Computed values

PBEsol gives K2TaSbO6 (space group Fm-3m) a lowest optical phonon at the zone centre (negative if imaginary) of 140.0 cm⁻¹, a mean electronic relative permittivity of 4.555, a long-wavelength refractive index (mean over directions) of 2.134 and a birefringence (extraordinary less ordinary index) of 0.000. SevenNet-0 (machine-learned potential) predicts that ScAl2BN4 (space group Pm) has a volume of 10 Å³/atom. Tersoff (force field) gives Si3C5 (space group P-43m) (remark: without LO-TO splitting) a top optical phonon of 2154 cm-1. PBEsol predicts that EuPbTi2O6 (space group P4/mmm) (remark: doubtful) has a density of states within about 0.2 eV of the Fermi level of 0.643 states/eV per atom and a spin polarisation near the Fermi level of 70.21 %. r2SCAN predicts that Zn6GaAl3O12 (space group Cm) has a shortest distance from Al to its first shell of neighbours of 1.760 Å and a longest distance from Al to its first shell of neighbours of 2.023 Å. PBE gives CSiO4 (space group F-43m) a Poisson's ratio (Hill average) of 0.329, a longitudinal speed of sound in a polycrystal of 11.17 km/s, a transverse speed of sound in a polycrystal of 5.645 km/s and an elastic Debye temperature of 788.7 K. PET-OMat-S (machine-learned potential) predicts that Al5P4Bi (space group I-4) has a lowest optical phonon at the zone centre (negative if imaginary) of 96.07 cm⁻¹. PBE predicts that Co2Pt2GaGe (space group P-6m2) (in the Co2Pt2SiGe lattice) has a density of states within about 0.2 eV of the Fermi level of 0.791 states/eV per atom, a spin polarisation near the Fermi level of -38.08 % and a largest spin moment on one atom of 0.970 μB.